Q: What does r2SCAN give for Hf2ZrO6 (P21/c)?
A: The calculated minimum direct band gap is 4.31 eV and the calculated E_gap with SO coupling is 4.31 eV.

Q: What does HSE06 give for TlRhO₄H₂ (P2₁, #4)?
A: The calculated band-gap energy is 1.7 eV.

Task: estimate the r2SCAN result for Th₂SrON₂ (I4/mmm, #139).
Answer: net magnetization 0.0 Bohr magnetons per atom

Task: estimate the r2SCANh result for Sn₇HgSr₈O₂₄ (P1̄, #2).
Answer: formation energy from the elements -2.3 eV/atom